Simulation summary

Formula; Space group; Functional; Calculated band gap [eV]; measured
CsCuF4; I4/mcm; HSE06; 3.22; -
rhombohedral NaLaTi2O6; R32; HSE06; 3.62; -
rhombohedral RbTaO3; R3m; DD-r2SCANH with spin-orbit coupling; 4.48; -
KLuF4; Pmma; r2SCAN; 6.19; -
anatase-type SnO2; I4_1/amd; HSE06; 3.39; SnO2 (rutile, P42/mnm): band gap = 3.54 eV (298 K, direct)
cubic CaSn3; Pm-3m; PBE; 0.00; -
hexagonal AcMgGeH; P-6m2; HSE06; 1.00; -
rhombohedral Zn2Mo3O8; R3m; r2SCAN; 1.60; Zn2Mo3O8 (P63mc): band gap = 1.9 eV
tetragonal Cs3CdBr5; I4/mcm; HSE06; 4.35; -
cubic Th3ScPb3Bi; Pm-3m; r2SCAN; 0.00; -
monoclinic BaTiO2F2; Cc; GW (G₀W₀@r2SCAN); 5.61; -
orthorhombic ScNiC2; Amm2; r2SCAN; 0.00; -
ZnAl3HfN5; R3m; HSE06; 0.76; -
ZnAu2O4; P21/c; HSE06; 2.52; -
monoclinic Na3MoF6; P2_1/c; r2SCAN+U; 4.38; -
CsCl-type TlCl; -; HSE06; 2.78; band gap = 3.22 eV (indirect)